When Cl2 La1 P2 Ta1 (space group R-3m, no. 166) is calculated with PET-OMat-S (machine-learned potential), the formation energy is -0.7 eV per atom.

When AuTe2I (space group Pmma) (+2.4% biaxial strain in the (001) plane, other dimensions held) is calculated with DFT-PBE, the energy relative to the unstrained cell is 8.720 meV/atom and the mean in-plane stress, positive in tension is 1.659 GPa.